First-principles data

[MACE-MPA-0 (machine-learned potential)] Nb5HfN6 (P-6m2): incompressibility = 343 GPa
[MACE-MPA-0+D3(BJ) (machine-learned potential)] Al4AsP3O16 (I-4): Debye temperature derived from elastic moduli = 383.5 K